First-principles data

Task: estimate the PBE result for a Pb-on-Ga substitution (site 5 of 5) in AlGa5As6 (P3m1) (substitution level 1/15).
Answer: energy of substitution 1.4 eV

Q: What does r2SCAN+SOC give for the (11-20) surface of TaNbN2 (P-6m2) (8.9 Å film) (remark: doubtful: it includes the strain energy of another functional's geometry)?
A: The E_surf is 2.8 J/m2.

Q: What does PBE give for a Bi-on-Te substitution in rocksalt BaTe (substitution level 1/16)?
A: The M_tot per cell is 1 μB and the largest on-site spin moment is 0.205 μB.

Q: What does HSE06@PBE give for a sheet of InGaSe2 (R3m) (1 layer) (remark: doubtful)?
A: The E_vac − E_CBM is 4.1 eV.